Calculated properties

HSE06 predicts that the Mg_Si–Sc_Si pair in 4H-CSi (4H polytype, charge -1, spin 1, on the hexagonal site of Si and the quasi-cubic site of Si, about C1 symmetry, nucleus: Sc with 4 C at 2.10 to 2.18 Å, part of the defect, 2.1 Å from the atom with the most spin) (remark: the ground state is unsure) has a net spin on the atom (in its Voronoi cell) of 0.083 electrons, a net s spin on the atom (in its PAW sphere) of 0.004 electrons, a net p spin on the atom (in its PAW sphere) of 0.026 electrons and a net d spin on the atom (in its PAW sphere) of 0.082 electrons.
r2SCAN on HSE06 geometries predicts that the F_O–V_O pair in ferroelectric orthorhombic HfO2 (charge 0, spin 1/2, on the O site with 3 Hf at a mean 2.10 Å and the O site with 4 Hf at a mean 2.18 Å, about C1 symmetry, nucleus: Hf with 6 O at 2.06 to 2.22 Å, 3.25 Å from the atom with the most spin) (remark: the electron may be partly the host's own) has a net spin on the atom (in its Voronoi cell) of 0.109 electrons.